Calculated properties

LDA gives 5L MoS2 (AbA BcB AbA CaC AcA) (anion positions in capital letters, lowest atomic plane first) (remark: not checked against measurements) an average electrostatic potential at the atoms of layer 2 relative to those of layer 1 (layers numbered from the bottom) of -65.9 mV, an average electrostatic potential at the atoms of layer 3 relative to those of layer 2 (layers numbered from the bottom) of 80.3 mV, an average electrostatic potential at the atoms of layer 4 relative to those of layer 3 (layers numbered from the bottom) of 80.6 mV and an average electrostatic potential at the atoms of layer 5 relative to those of layer 4 (layers numbered from the bottom) of -13.6 mV.
r2SCAN+rVV10 predicts that a 4-layer stack of BN in Ab Ca Ab Ba stacking (anion positions in capital letters, lowest atomic plane first) (remark: not checked against measurements) has an average electrostatic potential at the atoms of layer 2 relative to those of layer 1 (layers numbered from the bottom) of -90.6 mV, a sheet density of electrons donated by layer 1 to layer 2 above of 2.99 ×10¹² cm⁻², an average electrostatic potential at the atoms of layer 3 relative to those of layer 2 (layers numbered from the bottom) of 119.0 mV, a sheet density of electrons donated by layer 2 to layer 3 above of -3.25 ×10¹² cm⁻², an average electrostatic potential at the atoms of layer 4 relative to those of layer 3 (layers numbered from the bottom) of -22.0 mV and a sheet density of electrons donated by layer 3 to layer 4 above of 0.17 ×10¹² cm⁻².
LDA gives a 5-layer stack of WSe2 in AbA CaC BcB AbA BaB stacking (anion positions in capital letters, lowest atomic plane first) (remark: not checked against measurements) an average electrostatic potential at the atoms of layer 2 relative to those of layer 1 (layers numbered from the bottom) of 77.9 mV, an average electrostatic potential at the atoms of layer 3 relative to those of layer 2 (layers numbered from the bottom) of 65.4 mV, an average electrostatic potential at the atoms of layer 4 relative to those of layer 3 (layers numbered from the bottom) of 64.5 mV and an average electrostatic potential at the atoms of layer 5 relative to those of layer 4 (layers numbered from the bottom) of -12.1 mV.
rev-vdW-DF2 gives the AbA BaB AbA BaB AbA stacking polytype of 5-layer WS2 (anion positions in capital letters, lowest atomic plane first) (remark: not checked against measurements) an average electrostatic potential at the atoms of layer 2 relative to those of layer 1 (layers numbered from the bottom) of 8.1 mV, an average electrostatic potential at the atoms of layer 3 relative to those of layer 2 (layers numbered from the bottom) of 0.1 mV, an average electrostatic potential at the atoms of layer 4 relative to those of layer 3 (layers numbered from the bottom) of -0.1 mV and an average electrostatic potential at the atoms of layer 5 relative to those of layer 4 (layers numbered from the bottom) of -8.1 mV.